Computed values

Ba2AgSb (Fm-3m) by HSE -> ε_s 35
LaIO4 (Pc) by r2SCAN+D4 -> ε_s 24
Na5CuO2S (P4/mmm) by r²SCAN -> ε_s 8
La2(CN2)NCl (Cmmm) by r²SCAN -> ε_s 16
Ca2ScSbO6 (P21/c) by r²SCAN -> ε_s 18
LiAlO2 (I4_1/amd) by r²SCAN -> ε_s 14
cubic perovskite SrGeO3 by r²SCAN -> ε_s 20 [lab value: static permittivity 100 (perovskite, approximate, powdered compact, capacitance at 100 kHz, decompressed high-pressure phase, far-IR reflectivity and capacitance)]
CsHgScSe3 (P21/m) by r2SCAN+rVV10 -> ε_s 17
rhombohedral SbI3 (R-3) by r2SCAN+rVV10 -> ε_s 17 [lab value: static permittivity 9.1 (at 375 MHz)]
RbTi2F9 (C2/c) by r²SCAN -> ε_s 8
BaCu2S2 (I4/mmm) by r2SCAN+rVV10 -> ε_s 21
SrMg2Se3 (Cmc2_1) by r²SCAN -> ε_s 8
LiBiS2 (Fd-3m) by r²SCAN -> ε_s 132
Pb2PoSe (R-3m) by r2SCAN+rVV10 -> ε_s 474
LiBeSb (Pnma) by r2SCAN+rVV10 -> ε_s 19
Na2HgO2 (I4/mmm) by HSE -> ε_s 7
LiBH4 (Cc) by r²SCAN -> ε_s 8
Ba8CaTe3O18 (P2_1/c) by r²SCAN -> ε_s 20
TaNb3O10 (P1) by r²SCAN -> ε_s 35
AgYS2 (R-3m) by r²SCAN -> ε_s 25
SrTiGeO5 (P2_1/c) by r²SCAN -> ε_s 26
LiCa2ScSe4 (Cmmm) by r2SCAN+rVV10 -> ε_s 29
SrCaIBr3 (P2_1) by r2SCAN+rVV10 -> ε_s 8
IrSiAs3 (P2_1) by r²SCAN -> ε_s 21
β-PbO by r2SCAN+rVV10 -> ε_s 75 [lab value: static permittivity 25.9 (β-PbO massicot, orthorhombic)]
TlCuZrSe3 (Cmcm) by r2SCAN+rVV10 -> ε_s 48
KBH4 (R3m) by r²SCAN -> ε_s 4
Sm3CuGeS7 (P6_3) by r²SCAN -> ε_s 15
TaO2(ClO2) (P2_1) by GGA-PBEsol -> ε_s 31
SrLa2O4 (Pnma) by r²SCAN -> ε_s 29
Th(CN2)2 (I4/mmm) by r²SCAN -> ε_s 15
Li3NbO4 (I-42m) by r²SCAN -> ε_s 6 [lab value: Li3NbO4 (I-43m): static permittivity 15.8 (ceramic, at microwave frequency, sintered at 930 C for 2 h)]